DFT results

| crystal | case | functional | remark | result |
|---|---|---|---|---|
| unsupported c-ZrO$_2$(111) film (P$\bar{4}$3m, 3 cation layers) | bare surfaces, constrained to its original symmetry | one-shot HSE06 on r²SCAN+rVV10 orbitals and geometries | not checked against measurements; keeps its phase only while its symmetry is held; the k-mesh can miss a band edge | ionisation energy (face with the higher vacuum level) 7.81 eV; ionisation energy (face with the lower vacuum level) 7.76 eV; electron affinity (face with the higher vacuum level) 2.36 eV; electron affinity (face with the lower vacuum level) 2.31 eV; computed band gap (counting any surface states) 5.45 eV |
| Pca2_1 HfO$_2$ (111) slab in vacuum (2 cation layers) | polar axis: c, adsorbed H$_2$O: 4 per face, cell area: 45 Å² | HSE06 on r²SCAN+rVV10 geometries | this method missed its lab check; some molecules are loosely bound and turn easily; sensitive to the arrangement of H; the k-mesh can miss a band edge | ionisation energy (from the bulk band edge, polarization's positive face) 6.38 eV; ionisation energy (from the bulk band edge, polarization's negative face) 6.83 eV |
| vacuum-separated Hf$_{0.5}$Zr$_{0.5}$O$_2$ ($\bar{1}$11) slab containing 5 cation layers and constructed from the monoclinic structure (space group P21/c) | Hf and Zr alternating plane by plane, 2 surface O swapped for 2 F apiece on each side of a cell of area 44 Å² | one-shot HSE06 on r²SCAN+rVV10 orbitals and geometries | this method missed its lab check; the k-mesh can miss a band edge | ionisation energy (from the bulk band edge, face with the higher vacuum level) 9.87 eV; ionisation energy (from the bulk band edge, face with the lower vacuum level) 9.00 eV |